Task: estimate the HSE06+D3 result for orthorhombic GeH3Cl (monochlorogermane) (Cmc21) (P = 1.5 GPa).
Answer: longest center-to-vertex distance in the H coordination polyhedron 1.511 Å and relative volume change -14.44 %

Q: What does r2SCAN give for triclinic Au2HPS4 (P1) (biaxial ε∥ = +3%, (001) plane)?
A: The longest center-to-vertex distance in the H coordination polyhedron is 1.352 Å and the perpendicular strain ε⊥ along the (001) normal is -1.483 %.